We ran r2SCAN+rVV10 on the band of the Si-O stretch of OH bonded to Si (the 3rd highest in wavenumber of 3 such; one mode per cell) at the reacting site before the step O-H* + O-SiMe2(NMe2)* → (O)2SiMe2* + HNMe2 (earlier: SiMe2(NMe2)2 binds at O-H and loses NMe2 as HNMe2) on amorphous SiO2 with 4.1 OH per nm² (1.5 nm² cell) (remark: such values missed their lab check in r2SCAN+rVV10; one small patch, and a learned potential made the glass) and found that its harmonic wavenumber is 935 cm-1 and its harmonic wavenumber with D in place of H is 927 cm-1.